Simulation summary

compound; symmetry; case; functional; remark; result
CoSi2; Fm-3m; CaF2-type, tensile loading along [100] at a fixed hydrostatic tensile stress of 2 GPa, remaining stresses relaxed, σ and ε referenced to the hydrostatic state; r²SCAN; run without spin, though a magnetic state lies lower at the highest stress; "lateral strain ε_lat normal to the plane containing the load axis and [010] at 1% longitudinal tensile strain -0.4 %; lateral strain ε_lat normal to the plane containing the load axis and [010] at 2.5% longitudinal tensile strain -0.9 %; lateral strain ε_lat normal to the plane containing the load axis and [010] at 5% longitudinal tensile strain -1.8 %; lateral strain ε_lat normal to the plane containing the load axis and [010] at 7.5% longitudinal tensile strain -2.6 %; lateral strain ε_lat normal to the plane containing the load axis and [010] at 10% longitudinal tensile strain -3.4 %; lateral strain ε_lat normal to the plane containing the load axis and [010] at 12.5% longitudinal tensile strain -4.2 %"
amorphous InGaZnO4 (cooled at 270 K/ps); -; "In atom (with a share of the trapped electrons; neighbours O at 2.12, 2.14 and 2.18 Å; nearest metal In at 2.90 Å; 3.11 Å from the defect) at interstitial H (charge -1; as a hydroxyl; nearest metals Ga at 2.5 Å, Ga at 2.6 Å, Zn at 2.6 Å, In at 2.7 Å and Ga at 2.8 Å)"; HSE06 ΔSCF on r2SCAN geometries; "not checked against measurements; a learned potential made the glass; it may ionize in a larger cell; metals trap two of the electrons, and in HSE06 such forms are almost never as stable as charge +1; includes a lasting rearrangement of the glass; without the cell's charged background, about 0.2 eV higher per unit of positive charge"; In 3d core-level binding energy shift relative to the In average in the defect-free film -0.63 eV
gas-phase ion-pair formation e⁻ + O2 → O⁺ + O⁻ + e⁻; -; parent molecule: oxygen; CCSD(T)//ωB97X-D3(BJ); not checked against measurements; thermochemical threshold E_th(0 K) 17.11 eV
calcium- and tantalum-codoped wurtzite GaN, with 4.17% and 2.08% of cation sites occupied, respectively; -; fully relaxed, one Ga45Ca2TaN48 SQS, uniform switching through the layered hexagonal (P6_3/mmc) structure; r2SCAN+rVV10; -; "volume per cation at the transition state 22.60 Å^3; axial ratio c/a at the transition state 1.403; calculated band gap (at the transition state) 1.8 eV"
AsH3 + bare rutile SnO2(110) system; -; molecular adsorption, coverage 0.78 nm⁻²; HSE06-D3//r2SCAN+rVV10; "not checked against measurements; depends on the slab's thickness; at best metastable, as a reacted form is lower in r2SCAN+rVV10"; E_ad (negative values indicate attraction to the surface) -1.26 eV
clean Cu(111) surface; -; "reaction Ru(EtCp)2 → Ru(EtCp)* + EtCp* (Ru(EtCp)2 = bis(ethylcyclopentadienyl)ruthenium) at a full inhibitor layer of benzotriazole (bound by benzotriazole → C6H4N3* + ½ H2; 4.7 per nm²), cell footprint 1.48 nm², gas pressure set to 10 Pa"; transition-state theory on optB88-vdW//r2SCAN+rVV10; "not checked against measurements; a surface atom is drawn up, over an unknown barrier; from a constrained structure, not a true saddle; with estimated vibrations"; "Arrhenius activation energy of the reaction from the adsorbed state at 250 °C 3.93 eV; decadic logarithm of the rate coefficient in s⁻¹ for reaction out of the adsorbed state at 250 °C -24.0; decadic logarithm of the reaction probability per incident molecule at 250 °C -36.0"
NH2/H-terminated AlN(10-10) (one NH2 on each top-layer Al, one H on each top-layer N); -; "C atom (in C3H9AlNO; bonded to 3 H and C; one of 2 alike) of the adsorbed product of the step N-AlMe(OiPr)* + NH3 → N-Al(NH2)(OiPr)* + CH4 (earlier: AlMe2(OiPr) monomer binds at N-H and loses Me as CH4), areal coverage of 1.08 per square nanometer"; PBEsol ΔSCF on r2SCAN+rVV10 geometries; "its lab check passed, but had no case like this; the product may have lower forms"; C 1s core-level binding energy (CLBE, from the surface's pre-adsorption vacuum level, aligned to one measured peak) 289.31 eV
bare MgO(100); -; reaction Mg* + 2 HCl(g) + CO(g) → Mg vacancy holding 2 H + MgCl2(CO)(g) at a top Mg atom (originally bonded to 5 O), 1.41 nm² cell; ωB97M-V//r2SCAN+rVV10; not checked against measurements; energy of the overall reaction per atom removed 0.68 eV